Calculated properties

Within optB88-vdW//rev-vdW-DF2, Ti(N(CH3)2)3Cp adsorbed on Si/Ti-terminated C54-TiSi2(131) (axes a < b < c) (remark: the same calculation in rev-vdW-DF2 missed its lab check; some starts fell apart, so it may be short-lived) is found to have a ΔEf (reference: Ti(N(CH3)2)3Cp gas) of -2.15 eV and a formation energy w.r.t. Ti(s) + CH4(g) + NH3(g) + H2(g) of 6.90 eV. the gas-phase oxidative-addition pathway from Ru(CO)4 + SiH2Cl2 to Ru(SiH2Cl)Cl(CO)4 was studied in transition-state theory with Eckart tunneling on ωB97M-V//ωB97X-D3(BJ) (remark: this method missed its lab check on rates; overstated, as the saddle lies below the reactants; may be far slower at low pressure), where its log10 k at 100 °C (high-pressure limit, k in cm³ molecule⁻¹ s⁻¹) equals -14.4, its log10 k at 200 °C (high-pressure limit, k in cm³ molecule⁻¹ s⁻¹) equals -14.6, its log10 k at 300 °C (high-pressure limit, k in cm³ molecule⁻¹ s⁻¹) equals -14.7 and its log10 k at 400 °C (high-pressure limit, k in cm³ molecule⁻¹ s⁻¹) equals -14.7. An O atom (neighbours Ga at 1.83 Å (which has 4 O), Zn at 2.00 Å (4 O), Zn at 2.04 Å (4 O), In at 2.22 Å (5 O)) in In-Ga-Zn oxide (amorphous, 2:1:1 metal atomic ratio) (defect-free, melt-quenched sample 7) was studied in HSE06 ΔSCF on r²SCAN geometries (remark: not checked against measurements; a learned potential made the glass), where its O 1s binding energy relative to the average for oxygen in the defect-free film equals 0.22 eV. An In atom (bonded to 5 O at 2.05 to 2.31 Å) in amorphous In-Ga-Zn oxide (In:Ga:Zn = 2:1:2) (defect-free, quenched sample 1) was studied in LAK on r²SCAN geometries (remark: such values missed their lab check, which had only other elements; a learned potential made the glass), where its ¹¹⁵In nuclear quadrupole coupling constant (C_Q) equals -118 MHz.